| Crystal | Functional | Remark | r$_{max}$(Si–Si), adsorbate-internal bonds [Å] |
|---|---|---|---|
| SiH$_3$SiHSiH$_3$–NiSi(010) adsorption system (nickel/silicon surface termination, Miller indices in the b < a < c setting) | rev-vdW-DF2 | the surface itself rearranges; an adsorbate has partly split; some starts fell apart, so it may be short-lived | 2.90 |